DFT results

According to LAK + Landauer transport, the N-terminated rock-salt TaN(111) / CsCl-type RuAl(110) junction (listed bottom to top, common cell with 12:8 surface unit cells, peak strain 2.2%, successive crystals' close-packed directions rotated 8°) (remark: the same calculation in r2SCAN missed its lab check on sharp joins of pure metals; an idealized interface) has a RA product of 4.26 fΩ m², a mean electron reflection coefficient for incidence from the bottom TaN layer of 87.9 %, a ⟨R⟩ from the top RuAl side of 85.0 % and an area-normalised Landauer conductance, G/A of 0.2028 ×10¹⁵ S/m².

According to ωB97X-D3(BJ), gaseous BCl2(OiPr)⁻ (doublet, anion of: dichloro(isopropoxy)borane) (remark: the ion is at best metastable) has a Hirshfeld partial charge on boron of -0.08 e, a minimum Hirshfeld atomic charge q(Cl) of -0.31 e, a most positive Hirshfeld charge on a single Cl atom of -0.30 e, a sum of Hirshfeld atomic charges over the isopropoxido ligand of -0.31 e, a Hirshfeld spin population ρ_spin(B) of 0.64 and a minimum Cl atomic spin population (Hirshfeld) of 0.10.

According to r²SCAN, an O atom (bonded to 4 In; 3.28 Å from the defect) at an O vacancy holding one H (charge +1; as H on metal; the missing O was bonded to 2 In and 2 Zn; nearest metals In at 2.1 Å, Zn at 2.2 Å, Zn at 2.6 Å, In at 2.6 Å and Zn at 3.3 Å) in non-crystalline In-Zn oxide of metal composition In:Zn = 2:1 (remark: not checked against measurements; a learned potential made the glass; without the cell's charged background, about 0.2 eV higher per unit of positive charge; with the core hole its sign may differ) has an initial-state O 1s core-level binding energy shift relative to the O average in the defect-free film of 0.40 eV and an initial-state O 1s core-level binding energy shift relative to the same atom in the defect-free structure of 0.04 eV.

At the ωB97M-V/C-PCM//B3LYP-D4 level, hydrolysis of the B-O bond in BF2-OSi(OH)3 (a borosilicate glass cluster model) by water in aqueous solution (3 additional explicit water molecules, pure water, associative mechanism) (remark: this method missed its lab check) shows a free energy of activation ΔG_act (25 °C, max. rise from reactants or any prior minimum) of 37.7 kJ mol⁻¹ and a log₁₀(k_TST/s⁻¹) per bond (pure H₂O, 25 °C) of 6.2.

According to rev-vdW-DF2//r²SCAN+rVV10, the reaction Si(nPr)(OMe)3 → Si(nPr)(OMe)2* + OMe* (Si(nPr)(OMe)3 = trimethoxy(propyl)silane) on hydroxylated monoclinic ZrO2(-111), with 4.5 bridging OH per nm² (1.33 nm² cell) (remark: r2SCAN+rVV10 missed its lab check on barriers; includes a rearrangement of the surface) has an activation barrier relative to the adsorbed state of 0.61 eV.

At the transition-state theory on rev-vdW-DF2//r²SCAN+rVV10 level, the etch step (*CH2)2(*O)SiF + HF(g) + H2O(g) → (*CH2)(*O)SiF2 + *CH3 + H2O(g) (HF breaking the Si-C back bond, with H2O as the proton's relay; CH2 in place of two of the site's O neighbours) on OH-covered SiO2 (101) surface (α-cristobalite model) with 4.9 (Si-O)3Si-OH groups per nm² (surface area of 1.63 nm² per cell) (remark: r2SCAN+rVV10 missed its lab check on barriers) shows a log10 of the kinetic constant in s⁻¹ for the adsorbed molecule passing over the barrier at 25 °C of -23.4, a log10 of the kinetic constant in s⁻¹ for the adsorbed molecule passing over the barrier at 250 °C of -8.3 and a log10 of the kinetic constant in s⁻¹ for the adsorbed molecule passing over the barrier at 600 °C of -0.2.

At the DD-PBE0 level, substitutional N on the O site in amorphous In-Zn-O (In:Zn = 1:5) (site: O, original first shell: 3 Zn at 2.02/2.04/2.05 Å + 1 In at 2.30 Å) (remark: a learned potential made the glass; not checked against measurements, and a related check on crystals missed; a single hole may be bound too weakly; one site in one model) shows a donor ionization energy (0/+1) of 0.58 eV, a transition level ε(-1/0) measured down from the CBM of 1.13 eV, a transition level ε(0/+1) measured from the VBM of 2.13 eV and an acceptor ionization energy (-1/0) of 1.57 eV.

According to HSE06, TaRuP (Pnma) (at the r2SCAN equilibrium geometry, lattice constants ordered b < a < c) has a specific Sharvin conductance, (111) plane of 0.183 ×10¹⁵ S/m².

According to r²SCAN, Al-terminated θ-CuAl2(110) under a thin melt-quenched Ru layer (layer of 30 atoms per nm², mean of 2 samples, cut with its top layer 1.35 Å above the next (Al) layer, termination variant 1, 163 Å² surface cell) (remark: a learned potential made the layer) has an average Al-Ru bonding distance, added atoms to substrate atoms of 2.65 Å and an average Cu-Ru bonding distance, added atoms to substrate atoms of 2.89 Å.

At the optB88-vdW//rev-vdW-DF2 level, AlB2-type HfB2 (P6/mmm) (remark: not checked against measurements) shows a formation energy of -0.99 eV per atom. Experimentally, it has a formation enthalpy of -326.4 kJ/mol.

According to transition-state theory on rev-vdW-DF2//r²SCAN+rVV10, the etch step *Al + *Cl → AlCl(g) (the Al is an adatom, and takes Cl from the terrace) on RuAl(110) with a terrace Cl coverage of 1.0 nm⁻² (surface area of 1.00 nm² per cell) (remark: not checked against measurements; its electronic state is in doubt; r2SCAN+rVV10's magnetism here may be an artefact; the products lie above the transition state) has a log10 of the rate constant of the barrier-crossing step at 25 °C, with k in s⁻¹ of 6.0, a log10 of the rate constant of the barrier-crossing step at 250 °C, with k in s⁻¹ of 9.1 and a log10 of the rate constant of the barrier-crossing step at 600 °C, with k in s⁻¹ of 10.7.

According to PBEsol, Rh4 cluster adsorbed on the clean (-111) surface of monoclinic HfO2 (most stable cluster geometry obtained, surface reaction not included) (remark: the same calculation in r2SCAN+rVV10 missed its lab check; rests on an intact structure that is metastable against reacting with the surface) has a per-atom dissociation energy of the supported cluster into isolated adatoms of 1.24 eV and an energy cost of splitting off one atom as an isolated adatom of 2.31 eV.